Computed values

gaseous MoCl3(NH2)⁻, quartet, anion of: amidotrichloromolybdenum | B2GP-PLYP-D3(BJ)//ωB97X-D3(BJ) (remark: the doublet is spin-contaminated, so the true gap may differ much) | electronic energy difference E(doublet) − E(quartet): 0.59 eV
SiF2 adsorbed on bare Si(100), with buckled dimers (p(2×2)), coverage 0.85 per nm², intact | rev-vdW-DF2//r²SCAN+rVV10 (remark: the same calculation in r2SCAN+rVV10 missed its lab check) | ΔE_ads (negative means binding): -2.02 eV